- amorphous form of InGaZnO₄, Ga atom (bonded to 4 O; 2.75 Å from the defect) at an O vacancy (charge +2; the missing O was bonded to 2 In, 1 Ga and 1 Zn; nearest metals Zn at 2.5 Å, In at 2.5 Å, Ga at 2.7 Å, In at 2.8 Å and Zn at 3.1 Å): DFT (r2SCAN) (remark: not checked against measurements; a learned potential made the glass; without the cell's charged background, about 0.2 eV higher per unit of positive charge; with the core hole its sign may differ) Ga 1s binding energy shift without final-state effects, relative to the Ga average in the defect-free film 0.00 eV, initial-state Ga 1s core-level binding energy shift relative to the same atom in the defect-free structure -0.07 eV